Calculated properties

Compound	Case	Theory	Number of cleaved back bonds in the supercell
initially bare Ag(111), after adsorbing 4.6 F per nm²	0.86 nm² cell	r²SCAN+rVV10	0
H-terminated Ge(110) (one H per top Ge) with 8.8 O per nm² adsorbed	1.36 nm² surface cell	r²SCAN+rVV10	0